formula; case; method; remark; shift of the onset of the O K-edge absorption (relative to the same atom without the defect, mean over 16 sites) [eV]; shift of the onset of the O K-edge absorption (relative to the same atom without the defect, lowest of 16 sites) [eV]; shift of the onset of the O K-edge absorption (relative to the same atom without the defect, highest of 16 sites) [eV]; scatter (1σ) of the shift of the onset of the O K-edge absorption (over 16 sites) [eV]; shift of the onset of the O K-edge absorption (relative to the same atom without the defect, mean over the 3 sites where it's bonded to 1 In and 2 Ga) [eV]; shift of the onset of the O K-edge absorption (relative to the same atom without the defect, mean over the 4 sites where it's bonded to 1 In, 1 Ga and 2 Zn) [eV]
amorphous InGaZnO₄ quenched at 270 K/ps; O atom (of those within 4 Å) whose 1s level changes most at an O vacancy (charge +2); r²SCAN with a full core hole; "such values missed their lab check; a learned potential made the glass; some sites aren't minima in HSE06; some sites include a lasting rearrangement of the glass"; -0.28; -1.40; 0.70; 0.62; -0.33; -0.08